## w-AlN, Ga_Al-N_i complex
PBE0 results
Eb for Ga_Al[0] + N_i[+3] → (Ga_Al–N_i)[+3] (isolated defects minus complex): 0.28 eV
Eb for Ga_Al[0] + N_i[+2] → (Ga_Al–N_i)[+2] (isolated defects minus complex): 0.18 eV
Eb for Ga_Al[0] + N_i[+1] → (Ga_Al–N_i)[+1] (isolated defects minus complex): -0.01 eV
Eb for Ga_Al[0] + N_i[0] → (Ga_Al–N_i)[0] (isolated defects minus complex): -0.08 eV
Eb for Ga_Al[0] + N_i[−1] → (Ga_Al–N_i)[−1] (isolated defects minus complex): -0.06 eV
Eb for Ga_Al[0] + N_i[−3] → (Ga_Al–N_i)[−3] (isolated defects minus complex): 0.01 eV

## AlTbSr2Se5 in Cmc2_1, point defect Mg_Tb, Δμ at the growth limit of lowest defect ΔHf
r2SCAN+rVV10 with HSE06 band edges results
energy of formation for net charge +1 with the electron chemical potential at the VBM: 0.85 eV
energy of formation for net charge 0 with the electron chemical potential at the VBM: 0.97 eV
energy of formation for net charge -1 with the electron chemical potential at the VBM: 1.44 eV

## AlAgSiSe4 in I-4, point defect v_Al
r2SCAN+rVV10 with HSE06 band edges results
remark: further charges may be stable
0–0 transition energy for electron capture starting from charge state -2: 1.19 eV
reorganization energy for electron capture by the q = -2 defect: 0.55 eV
avg. phonon energy (e⁻ capture at q = -2): 30 meV
classical activation energy for non-radiative electron capture by a centre of charge -2: 0.18 eV
vertical emission energy for radiative electron capture by the -2 state: 0.64 eV
300 K emission peak width (FWHM) for capture of a CBM electron by the -2 charge state: 0.42 eV

## Sb2Se3 in P2_1/c
r2SCAN+rVV10 results
χ (monolayer): 3.69 eV
monolayer thickness between outermost atomic centers: 2.99 Å
repeat distance per layer in the bulk: 5.12 Å
shortest interatomic distance between layers: 3.43 Å

## MnRb2S2 in Ibam, neutral point defect v_Rb, Rb-rich growth conditions
r2SCAN+rVV10 results
energy of formation: 2.78 eV

## c-Si, Ge_Si-Zn_Si complex
DFT (r2SCAN) results
minimum energy found with respect to the nearest pair for charge -2 and defect–defect distance 3.85 Å: 0.06 eV
minimum energy found with respect to the nearest pair for charge -2 and defect–defect distance 4.52 Å: 0.03 eV
minimum energy found with respect to the nearest pair for charge -2 and defect–defect distance 5.45 Å: 0.04 eV

## α-Al2O3, point defect Ti_Al
PBE0 results
(0/+1) donor level above the valence band: 4.45 eV
(−1/0) acceptor level above the valence band: 6.63 eV

## CuLa3GeS7 in P6_3, point defect La_Ge, Δμ at the growth limit of lowest defect ΔHf
r2SCAN with HSE06 band edges results
energy of formation for net charge +1 with the electron chemical potential at the VBM: 2.26 eV
energy of formation for net charge -1 with the electron chemical potential at the VBM: 3.42 eV

## cubic antiperovskite SnCa3O(210) surface, outermost layer Ca2O, subsurface CaSn
DFT (r2SCAN) results
work function: 2.58 eV

## ordered Mg0.25Hg0.75Te(110) surface in Pmn2_1, outermost layer MgTe, subsurface HgTe
r2SCAN+rVV10 results
isotropic surface stress f (tensile positive): 0.2 N/m

## Ga2Ca3P4 in C2/c
DFT (r2SCAN) results
Ga–P nearest-neighbor distance: 2.35 Å
Ca–P nearest-neighbor distance: 2.82 Å

## SrV4O10 in P-1, neutral Sr vacancy, Sr-rich
r2SCAN+U results
energy of formation: 7.70 eV